Calculated properties

## O₆ScY₃ (Pm)
r2SCAN results
energy of formation: -3.83 eV per atom

## Al₂Ni₂O₅ (C2/m)
r²SCAN+U results
energy of formation: -2.41 eV per atom

## Li5PS4Cl2 (Amm2)
r2SCAN results
energy of formation: -1.40 eV per atom

## HfMoSb (I4/mmm)
r2SCAN results
energy of formation: -0.37 eV per atom

## GaMoO₂ (P2₁/m), no spin
r2SCAN results
energy of formation: -1.56 eV per atom

## Ba₂BeO₅Sr₂ (P2₁/m)
r2SCAN results
energy of formation: -2.84 eV per atom

## Tc9Ge (Amm2)
r2SCAN results
energy of formation: -0.05 eV per atom

## As₂NaSn₂ (R3̄m)
rev-vdW-DF2 results
energy of formation: -0.28 eV per atom

## Ag3RuCl6 (P2/m)
r²SCAN+rVV10 results
energy of formation: -0.72 eV per atom

## Nb3V2Ge (C2)
r2SCAN results
energy of formation: -0.25 eV per atom

## O₇SrW₂ (P1̄)
r2SCAN results
energy of formation: -2.63 eV per atom

## Co₅HfMoSnZn₂ (C2/m)
r2SCAN results
energy of formation: -0.08 eV per atom

## AsCu₃P (P3̄m1)
r²SCAN+rVV10 results
energy of formation: -0.04 eV per atom

## DyFe₈Mo₄ (I4/mmm)
r2SCAN results
energy of formation: 0.06 eV per atom

## Ga₂HfN₅Ta (Pca2₁)
r2SCAN results
energy of formation: -1.08 eV per atom

## Cr₅Ge (C2/c)
r2SCAN results
energy of formation: 0.02 eV per atom